Zn2SnO4 in P4122, H on O's site, on the 8d site with 3 Zn + 1 Sn neighbours at a mean 2.04 Å
functional: HSE
closest hydrogen–tin distance, charge state +1: 1.96 angstrom
off-centre displacement of the H atom at charge +1: 0.23 angstrom